Calculated properties

formula & theory & result \\
\hline
Sb(NH₂) insertion step at the H₃Si–SiH₂CH₃ bond & ωB97M-V (PySCF) & energy of the insertion transition state relative to the free reactants -6.36 kJ mol⁻¹ \\
SiH₂ insertion step at the H₃Si–PH₂ bond & CCSD(T) at the basis limit & energy of the insertion transition state relative to the free reactants -16.03 kJ mol⁻¹; energy of reaction -226.43 kJ mol⁻¹ \\
the insertion of BF into FH2Si-OH & ωB97M-V (PySCF) & energy of the insertion transition state relative to the free reactants 21.24 kJ mol⁻¹ \\
the insertion of SiCl2 into H3Ge-Cl & MP2 (PySCF, basis: jun-cc-pV(Q+d)Z) & energy of the insertion transition state relative to the free reactants 31.49 kJ mol⁻¹ \\
Al(PH₂) insertion step at the H₃C–SiH₃ bond & CCSD(T) at the basis limit & energy of the insertion transition state relative to the free reactants 131.83 kJ mol⁻¹; energy of reaction -106.33 kJ mol⁻¹; S–T gap of the attacking species 181.13 kJ mol⁻¹ \\
AlF insertion step at the H₃Si–SiH₂F bond & CCSD(T) at the basis limit & energy of the insertion transition state relative to the free reactants 102.31 kJ mol⁻¹; energy of reaction -47.25 kJ mol⁻¹ \\
the insertion of CHF into H3Si-SiH3 & CCSD(T) at the basis limit & energy of the insertion transition state relative to the free reactants 10.02 kJ mol⁻¹; energy of reaction -340.07 kJ mol⁻¹; S–T gap of the attacking species 66.52 kJ mol⁻¹ \\
GeH(NH₂) insertion step at the H₃Si–GeH₃ bond & r2SCAN (Psi4) & energy of the insertion transition state relative to the free reactants 50.59 kJ mol⁻¹ \\